First-principles data

intermetallic CoAl3(100) surface [P4_2/mnm, tetragonal], 9.3-Å-thick slab by HSE (remark: doubtful: it includes the strain energy of another functional's geometry) -> E_surf 2.11 J/m2
intermetallic Sc5PdNi4(110) surface [P4/mmm, tetragonal], 6.7-Å-thick slab by r2SCAN+rVV10 (remark: doubtful: it includes the strain energy of another functional's geometry) -> E_surf 1.61 J/m2
intermetallic La4YGa5(110) surface [P4/mmm, tetragonal], 7.8-Å-thick slab by GGA-PBEsol -> E_surf 1.06 J/m2
MoTi2Ge2Si4(001) surface [C222, orthorhombic], 6.5-Å-thick slab by r²SCAN -> E_surf 2.08 J/m2
intermetallic Hf3Ru2Pd(110) surface [P4/mmm, tetragonal], 9.0-Å-thick slab by BEEF-vdW (remark: doubtful: it includes the strain energy of another functional's geometry) -> E_surf 1.95 J/m2
intermetallic Ti4MoIr3(100) surface [I4/mmm, tetragonal], 4.4-Å-thick slab by GGA-PBEsol -> E_surf 2.40 J/m2
SrSc4Ni5 [P4/mmm], (110) surface, 4.5 Å film by HSE12 (remark: doubtful: it includes the strain energy of another functional's geometry) -> E_surf 1.03 J/m2
VCo2NiSi5 (vanadium cobalt nickel silicide) [P3m1, trigonal], (11-20) face, 3.8-Å-thick slab by GGA-PBEsol -> E_surf 2.10 J/m2
TaMo2N3 (tantalum molybdenum nitride) [P-31m, trigonal], (10-10) face, 4.3-Å-thick slab by HSEsol (remark: doubtful: it includes the strain energy of another functional's geometry) -> E_surf 3.07 J/m2
Ta2VC2 (tantalum vanadium carbide) [R-3m, rhombohedral], (11-20) face, 7.7-Å-thick slab by GGA-PBEsol -> E_surf 3.70 J/m2
La3FeAl3Si2 (lanthanum iron aluminum silicide) [P-62m, hexagonal], (10-10) face, 6.1-Å-thick slab by r²SCAN -> E_surf 1.00 J/m2
intermetallic WPd4(001) surface [I4/m, tetragonal], 3.8-Å-thick slab by r²SCAN -> E_surf 2.05 J/m2
intermetallic PtAuBi2(11-20) surface [R-3m, rhombohedral], 8.0-Å-thick slab by WC (remark: doubtful: it includes the strain energy of another functional's geometry) -> E_surf 0.75 J/m2
intermetallic U2Ni3Al(10-10) surface [P6_3/mmc, hexagonal], 4.5-Å-thick slab by GGA-PBEsol -> E_surf 2.15 J/m2
scheelite WSrO4(101) surface, 9.8-Å-thick slab by MACE-MPA-0 (machine-learned potential) -> E_surf 0.66 J/m2
intermetallic Ba2ZnSn(010) surface [P2_1/m, monoclinic], 9.6-Å-thick slab by r²SCAN -> E_surf 0.56 J/m2
intermetallic Sc5PtIn4(110) surface [P4/mmm, tetragonal], 9.2-Å-thick slab by SG4 (remark: doubtful: it includes the strain energy of another functional's geometry) -> E_surf 1.17 J/m2
intermetallic PtNi2(001) surface [I4_1/amd, tetragonal], 5.5-Å-thick slab by PET-OMat-S (machine-learned potential) -> E_surf 2.01 J/m2
LaCoSb2 (lanthanum cobalt antimonide) [P4/nmm, tetragonal], (100) face, 10.9-Å-thick slab by HSE (remark: doubtful: it includes the strain energy of another functional's geometry) -> E_surf 0.88 J/m2
intermetallic CeRh2Sn2(100) surface [P4/nmm, tetragonal], 4.4-Å-thick slab by r²SCAN (remark: doubtful: it includes the strain energy of another functional's geometry) -> E_surf 0.93 J/m2
Y5Bi4Se (yttrium bismuth selenide) [I4/m, tetragonal], (100) face, 14.5-Å-thick slab by GGA-PBEsol -> E_surf 0.79 J/m2
intermetallic CsLiTlBi(11-20) surface [R3m, rhombohedral], 4.9-Å-thick slab by PET-MAD-S 1.6 (machine-learned potential) -> E_surf 0.33 J/m2
CuSrSeF(100) surface [P4/nmm, tetragonal], 4.0-Å-thick slab by SevenNet-0 (machine-learned potential) -> E_surf 0.40 J/m2
La4Br5Cl [C2/m], (010) surface, 4.0 Å film by WC (remark: doubtful: it includes the strain energy of another functional's geometry) -> E_surf 0.54 J/m2